{"formula": "CuInPI", "sg": "I2_12_12_1", "case": "Zn replacing Cu, 1 of 8 replaced", "xc": "DFT (PBE)", "lattice constant a [Å]": 5.874, "lattice constant b [Å]": 6.130, "lattice constant c [Å]": 12.63, "mean distance from the doped site to its 2 nearest neighbours [Å]": 2.343, "change in volume per atom [%]": 1.121}
{"formula": "rutile vanadium dioxide(001) slab", "case": "thickness t = 7.0 Å", "xc": "vdW-DF", "surface energy [J/m2]": 1.42}
{"formula": "α-TiCl3", "sg": "R-3", "case": "sheet, 2 layers", "xc": "rev-vdW-DF2", "cleavage energy [J/m2]": 0.24}
{"formula": "half-Heusler TiPtGe(110) slab", "sg": "F-43m", "case": "thickness t = 6.4 Å", "xc": "SevenNet-l3i5 (machine-learned potential)", "surface energy [J/m2]": 1.37}